Simulation summary

At the GGA-PBE level, H_i^0 in rhombohedral TiTaSi2 in R-3m (supercell size: 28 atoms, reference: pure elements) shows a ΔEf of 0.97 eV.
At the revTPSS level, V_Sn^0 (site 3 of 3) in orthorhombic HfSn3O8 in Pmmm (supercell size: 24 atoms, reference: pure elements) (remark: doubtful: it includes the strain energy of another functional's geometry) shows a ΔEf of 12.84 eV.